Within binary-encounter-Bethe (BEB) theory on Hartree-Fock orbitals with an ωB97M-V threshold, gaseous SeOF3 (name: trifluorooxoselenium) (remark: not checked against measurements) is found to have a total electron impact ionisation cross-section at 15 eV of 0.0796 Å², a total electron impact ionisation cross-section at 20 eV of 0.638 Å², a total electron impact ionisation cross-section at 30 eV of 2.62 Å², a total electron impact ionisation cross-section at 50 eV of 5.00 Å², a total electron impact ionisation cross-section at 70 eV of 6.07 Å² and a total electron impact ionisation cross-section at 100 eV of 6.59 Å².
Within binary-encounter-Bethe (BEB) theory on Hartree-Fock orbitals with an ωB97M-V threshold, gaseous AlHF2 (name: difluorohydridoaluminium) (remark: not checked against measurements) is found to have a total electron impact ionisation cross-section at 15 eV of 0.150 Å², a total electron impact ionisation cross-section at 20 eV of 0.803 Å², a total electron impact ionisation cross-section at 30 eV of 2.33 Å², a total electron impact ionisation cross-section at 50 eV of 3.79 Å², a total electron impact ionisation cross-section at 70 eV of 4.33 Å² and a total electron impact ionisation cross-section at 100 eV of 4.50 Å².
gaseous PtF4 (name: platinum tetrafluoride) was studied in binary-encounter-Bethe (BEB) theory on Hartree-Fock orbitals with an ωB97M-V threshold (remark: not checked against measurements; Hartree-Fock's electronic state may differ from DFT's), where its total electron impact ionisation cross-section at 15 eV equals 0.0367 Å², its total electron impact ionisation cross-section at 20 eV equals 0.516 Å², its total electron impact ionisation cross-section at 30 eV equals 2.77 Å², its total electron impact ionisation cross-section at 50 eV equals 5.51 Å², its total electron impact ionisation cross-section at 70 eV equals 6.76 Å² and its total electron impact ionisation cross-section at 100 eV equals 7.44 Å².
gaseous CrF4 (name: chromium tetrafluoride) was studied in binary-encounter-Bethe (BEB) theory on Hartree-Fock orbitals with an ωB97M-V threshold (remark: not checked against measurements; its ionization threshold is unsure; Hartree-Fock's electronic state may differ from DFT's), where its total electron impact ionisation cross-section at 15 eV equals 0.0759 Å², its total electron impact ionisation cross-section at 20 eV equals 0.369 Å², its total electron impact ionisation cross-section at 30 eV equals 2.24 Å², its total electron impact ionisation cross-section at 50 eV equals 4.49 Å², its total electron impact ionisation cross-section at 70 eV equals 5.57 Å² and its total electron impact ionisation cross-section at 100 eV equals 6.22 Å².